According to r2SCAN meta-GGA, the (11-20) rhombohedral SrSn2As2 surface (space group R-3m, No. 166) (4.2 Å thick film) has a CBM depth below vacuum of 3.62 eV.
According to GGA-PBEsol, a sheet of InSbO3 has a CBM depth below vacuum of 2.32 eV.